DFT results

rev-vdW-DF2 predicts that HCN* → CH* + N* on the Al-terminated RuAl(100) surface has a C–N distance in the transition state, breaking bond of 2.03 Å, an imaginary frequency of the transition state (magnitude, rigid slab) of 443 cm^-1, a net Bader charge of the adsorbate at the transition state of -2.91 e and a ZPE difference between transition state and initial state of -0.09 eV.
scalar-relativistic MP2 gives an isolated neutral Sr–Rh atom pair (head-on approach along the lowest potential curve found, at the stated c.m. energy) (remark: not checked against measurements) a distance of closest approach at 30 eV of 1.358 Å, a distance of closest approach at 100 eV of 1.124 Å, a distance of closest approach at 300 eV of 0.906 Å, a distance of closest approach at 1000 eV of 0.665 Å and a distance of closest approach at 3000 eV of 0.472 Å.
r2SCAN+rVV10 gives H2O adsorbed on a full inhibitor layer of benzaldehyde (bound by benzaldehyde → C7H5O* + ½ H2; 2.5 per nm²) on clean Ru(0001) surface (1.57 nm² supercell) (remark: this method missed its lab check on layers' densities and losses; includes a rearrangement of the surface) an energy change on adsorption of the intact molecule (negative if bound) of -0.74 eV.
optB88-vdW//rev-vdW-DF2 gives the reaction Ir(cyclo[CH2CHCHCHCHCH])(EtCp)* → Ir(EtCp)* + cyclo[CH2CHCHCHCHCH]* on Ir(111) (remark: the same calculation in rev-vdW-DF2 missed its lab check) a forward barrier E_a,fwd, referenced to the adsorbed reactant of 0.59 eV.